Calculated properties

low-density a-InGaZnO<sub>4</sub> (ρ = 4.75 g/cm³), O atom (bonded to 1 In and 2 Zn at 1.88 to 1.99 Å), pristine structure from quench run 4 / r2SCAN with semicore states (remark: such values missed their lab check; a learned potential made the glass) / quadrupole coupling C_Q of ¹⁷O: 5.53 MHz
amorphous In-Zn-O with In:Zn = 1:1, O atom (bonded to 1 In and 3 Zn at 1.90 to 2.17 Å), pristine structure from quench run 2 / DFT (r2SCAN) (remark: such values missed their lab check; a learned potential made the glass) / quadrupole coupling C_Q of ¹⁷O: 4.33 MHz / field-gradient asymmetry η: 0.13
In-Ga-Zn oxide (amorphous, 1:1:2 metal atomic ratio), O atom (bonded to 1 Ga and 3 Zn; 3.40 Å from the defect) at an O vacancy (charge 0; the missing O was bonded to 1 In and 2 Zn; nearest metals In at 1.8 Å, Zn at 1.8 Å, Zn at 2.2 Å, Zn at 2.8 Å and In at 3.4 Å) / LAK on r2SCAN geometries (remark: such values missed their lab check; a learned potential made the glass) / quadrupole coupling C_Q of ¹⁷O: 2.96 MHz
amorphous In-Ga-Zn oxide (In:Ga:Zn = 2:1:1), O atom (bonded to 1 In and 2 Zn at 1.89 to 2.06 Å), defect-free, quenched sample 7 / LAK on r2SCAN geometries (remark: such values missed their lab check; a learned potential made the glass) / quadrupole coupling C_Q of ¹⁷O: 3.38 MHz
In-Ga-Zn oxide (amorphous, 3:1:1 metal atomic ratio), O atom (neighbours In at 2.10 Å (which has 5 O), In at 2.16 Å (4 O), In at 2.26 Å (6 O), In at 2.45 Å (6 O); 2.27 Å from the defect) at an O vacancy (charge +2; the missing O was bonded to 3 In; nearest metals In at 2.1 Å, In at 2.2 Å, In at 2.3 Å, In at 3.2 Å and In at 3.3 Å) / DFT (r2SCAN) (remark: such values missed their lab check; a learned potential made the glass) / quadrupole coupling C_Q of ¹⁷O: 2.89 MHz / field-gradient asymmetry η: 0.43
amorphous Ga2O3, O atom (bonded to 3 Ga; 2.90 Å from the defect) at an O vacancy holding one H (charge +1; as H on metal; the missing O was bonded to 3 Ga; nearest metals Ga at 1.7 Å, Ga at 1.9 Å, Ga at 2.1 Å, Ga at 3.3 Å and Ga at 3.4 Å) / DFT (r2SCAN) (remark: such values missed their lab check; a learned potential made the glass) / quadrupole coupling C_Q of ¹⁷O: 5.90 MHz / field-gradient asymmetry η: 0.58
In-Ga-Zn oxide (amorphous, 10:1:1 metal atomic ratio), O atom (bonded to 3 In and 1 Zn at 1.97 to 2.43 Å), pristine structure from quench run 3 / HSE06 on r2SCAN geometries (remark: such values missed their lab check; a learned potential made the glass) / quadrupole coupling C_Q of ¹⁷O: 3.25 MHz
amorphous In-Ga oxide (In:Ga = 1:2), O atom (bonded to 3 Ga; 2.39 Å from the defect) at an O vacancy holding one H (charge -1; as H on metal; the missing O was bonded to 2 In and 2 Ga; nearest metals Ga at 1.9 Å, Ga at 2.4 Å, In at 2.5 Å, In at 2.6 Å and In at 2.7 Å) / LAK on r2SCAN geometries (remark: such values missed their lab check; a learned potential made the glass; metals trap two of the electrons, and in HSE06 such forms are almost never as stable as charge +1) / quadrupole coupling C_Q of ¹⁷O: 2.91 MHz